TiP2S6(110) with a SnO2(110) overlayer / r2SCAN+rVV10 with HSE06 band edges / valence band offset of SnO2 with respect to TiP2S6: -1.26 eV / conduction band offset of SnO2 with respect to TiP2S6: -0.73 eV
crystalline V3WN4/amorphous HfO2 interface, interfacial oxygen 2 nm⁻² / r2SCAN with HSE06 band edges (remark: a learned potential made the glass; doubtful) / hole barrier height: 3.493 eV
Ia-3 Lu2O3(100) on P21/c La2SiO5(100) / r2SCAN+rVV10 with HSE06 band edges / valence band offset of Lu2O3 with respect to La2SiO5: 0.61 eV / conduction band offset of Lu2O3 with respect to La2SiO5: 0.09 eV
SrTa4O11(10-12) with a RuAs2(001) overlayer / r2SCAN+rVV10 with HSE06 band edges / valence band offset of RuAs2 with respect to SrTa4O11: 2.83 eV / conduction band offset of RuAs2 with respect to SrTa4O11: -1.09 eV
film of CoAl(110) on TaC(110) (rock salt structure) / r2SCAN+rVV10 / separation work: 4.01 J/m^2 / W_ad (capped at 2γ_metal): 4.01 J/m^2 / Young's contact angle: 60 degrees / interfacial distance: 2.02 Å
film of Ir(111) on LaScO3(001) (orthorhombic perovskite structure) / r2SCAN+rVV10 (remark: this method failed a lab check: a work of adhesion's change between two substrates) / separation work: 1.58 J/m^2 / W_ad (capped at 2γ_metal): 1.58 J/m^2 / Young's contact angle: 117 degrees
3C-SiC(100) with a EuSi2 overlayer / r2SCAN with HSE06 band edges (remark: this method failed its lab check) / electron barrier height: 0.06 eV / hole barrier height: 2.16 eV
ZnSiAs2(110) with a Ge(110) overlayer / r2SCAN+rVV10 with HSE06 band edges (remark: not checked against measurements) / valence band offset of Ge with respect to ZnSiAs2: 0.84 eV / conduction band offset of Ge with respect to ZnSiAs2: -0.18 eV
Lu2Si2O7(110) with a LiPb(10-11) overlayer / r2SCAN+rVV10 / shortest distance across the interface: 1.89 Å / interfacial dipole shift: 0.05 eV
BAs(001) with a Cu overlayer / r2SCAN with HSE06 band edges (remark: this method failed a lab check: a barrier's change between two contacts on one III–V crystal; this method failed a lab check: a barrier's change between two nitrides or other such compounds on Si or Ge) / electron barrier height: 1.43 eV / hole barrier height: 0.33 eV
cubic GeTe(111) with a RuGa2(001) overlayer / r2SCAN+rVV10 with HSE06 band edges / valence band offset of RuGa2 with respect to GeTe: 0.33 eV / conduction band offset of RuGa2 with respect to GeTe: 0.64 eV
Pca21 CoAsS(010) on Cm InGa3N4(010) [wurtzite (11-20)] / r2SCAN+rVV10 with HSE06 band edges / valence band offset of CoAsS with respect to InGa3N4: 0.40 eV / conduction band offset of CoAsS with respect to InGa3N4: 0.00 eV
LaCrO3(001) with a CdZnTe2(100) [zincblende (110)] overlayer / r2SCAN+rVV10 / ideal work of separation (W_sep): 0.78 J/m^2 / shortest distance across the interface: 1.95 Å / interfacial dipole shift: 0.64 eV
LaZn5(10-10) with a PdAs2(100) overlayer / r2SCAN+rVV10 / ideal work of separation (W_sep): 2.25 J/m^2 / shortest distance across the interface: 2.38 Å / work function difference (PdAs2 minus LaZn5): 2.08 eV
Ge(111) with a PdH overlayer / r2SCAN with HSE06 band edges (remark: this method failed its lab check) / electron barrier height: 0.60 eV / hole barrier height: 0.05 eV
ZnO(0001) with an YRh overlayer / r2SCAN / interfacial energy: -2.49 J/m^2